Simulation summary

## Mg/Sn co-substituted wurtzite GaN with cation-site fractions of 4.17% Mg and 4.17% Sn, zero stress, one Ga44Mg2Sn2N48 special quasirandom structure (SQS)
r2SCAN+rVV10 results
remark: not checked against measurements
a-axis lattice constant: 3.197 Å
lattice constant c: 5.199 Å

## Pca2₁ Hf0.5Zr0.5O2 with 6.25% Sn on the cation sites, (001) film, +2% biaxial strain, one Hf15Zr15Sn2O64 SQS
LDA results
remark: not checked against measurements
a-axis lattice constant: 5.305 Å
unit-cell dimension along the b axis: 5.095 Å
lattice constant c: 4.957 Å

## wurtzite AlN with Y on 4.17% of the cation sites, stress-free, one quasi-random Al46Y2N48 cell
HSE06 results
remark: not checked against measurements
a-axis lattice constant: 3.134 Å
lattice constant c: 4.997 Å

## CaTiO3 with the perovskite structure, fully strained (001)-oriented film on LaNiO3, P21/m symmetry, pseudocubic axes a ≤ b
LDA results
remark: not checked against measurements
a-axis lattice constant: 3.759 Å
length of lattice vector b: 3.759 Å
lattice parameter c: 3.776 Å
formula-unit volume: 53.34 Å3
average bond angle at anions shared by neighboring octahedra: 152.9 degrees
maximum lattice angle deviation from 90°: 1.2 degrees

## TiO2 rutile with mixed substitutional and interstitial Be doping (1 Ti-site Be and 1 Be_i per 8 f.u.), most stable of the configurations tested, unstressed P1 structure, axes as in ideal rutile with a ≤ b
r2SCAN+rVV10 results
remark: not checked against measurements; the rutile cell is partly reconstructed
a-axis lattice constant: 4.581 Å
length of lattice vector b: 4.665 Å
lattice parameter c: 2.916 Å
formula-unit volume: 31.15 Å3
maximum lattice angle deviation from 90°: 0.3 degrees

## TiO2 in the rutile structure with Ge occupying 2 of the Ti sites in 8 formula units, single SQS, zero stress, space group P1, ideal rutile axes with a ≤ b
PBEsol results
remark: not checked against measurements
a-axis lattice constant: 4.552 Å
length of lattice vector b: 4.552 Å
lattice parameter c: 2.935 Å
formula-unit volume: 30.40 Å3
maximum lattice angle deviation from 90°: 0.1 degrees

## polar orthorhombic (Pca21) ZrO2 with Lu on 6.25% of the cation sites and compensating vacancies on 1.56% of the O sites, (001) film at +2% biaxial strain, one quasi-random Zr30Lu2O63 cell
r²SCAN results
remark: not checked against measurements
a-axis lattice constant: 5.395 Å
unit-cell dimension along the b axis: 5.184 Å
lattice constant c: 5.063 Å

## wurtzite ZnO with Mg on 33.3% of the cation sites, (0001) film at -2% biaxial strain, one quasi-random Zn32Mg16O48 cell
PBEsol results
remark: not checked against measurements
a-axis lattice constant: 3.180 Å
lattice constant c: 5.284 Å

## zb-GaN:Ge with Ge on 6.25% of cation sites and compensating cation vacancies on 2.08%, zero stress, one Ga44Ge3N48 special quasirandom structure (SQS)
r²SCAN results
remark: not checked against measurements
a-axis lattice constant: 4.495 Å

## rutile polymorph of TiO2, film orientation: (001), imposed fraction of misfit to SnO2: 50%, space group: I-4, axes: ideal rutile with a ≤ b
LDA results
remark: not checked against measurements; its symmetry isn't settled
a-axis lattice constant: 4.638 Å
length of lattice vector b: 4.638 Å
lattice parameter c: 2.887 Å
formula-unit volume: 31.06 Å3

## B-doped wurtzite AlN with B on 20.8% of cation sites, zero stress, one Al38B10N48 special quasirandom structure (SQS)
LDA results
remark: not checked against measurements
a-axis lattice constant: 2.979 Å
lattice constant c: 4.781 Å

## rutile TiO2 with 2 Sc for Ti and 1 W for Ti in 8 formula units, lowest arrangement found, stress-free, space group Imm2, the ideal rutile cell's axes a ≤ b
PBEsol results
remark: not checked against measurements
a-axis lattice constant: 4.657 Å
length of lattice vector b: 4.657 Å
lattice parameter c: 3.015 Å
formula-unit volume: 32.68 Å3
maximum lattice angle deviation from 90°: 1.2 degrees

## Ge3 Ti5 (No. 193)
r²SCAN results
cell parameter a: 7.547 Å
lattice parameter c: 5.196 Å
experimental value: a = 7.552, c = 5.234 Å (Mn5Si3 type (D8_8), X-ray diffraction)

## Al-doped rutile TiO2 with 2 Al replacing Ti and 1 O vacancy per 8 formula units, epitaxial (110) film at 50% of the coherent strain on MoO2, lowest in energy of the configurations tested, space group Cm, referred to ideal rutile axes, a ≤ b
LDA results
remark: not checked against measurements
a-axis lattice constant: 4.595 Å
length of lattice vector b: 4.595 Å
lattice parameter c: 2.843 Å
formula-unit volume: 30.01 Å3
maximum lattice angle deviation from 90°: 0.4 degrees

## Ba3Ti2O7 in the Ruddlesden-Popper structure, stress-free, space group Fmm2, the ideal Ruddlesden-Popper cell's axes a ≤ b
PBEsol results
a-axis lattice constant: 3.995 Å
length of lattice vector b: 3.995 Å
lattice parameter c: 21.102 Å
formula-unit volume: 168.36 Å3

## polar Pca2₁ ZrO2 containing Y on 6.25% of cation sites together with compensating O-site vacancies on 1.56% of O sites, (001) film, +3% biaxial strain, one Zr30Y2O63 SQS
LDA results
remark: not checked against measurements
a-axis lattice constant: 5.377 Å
unit-cell dimension along the b axis: 5.183 Å
lattice constant c: 4.962 Å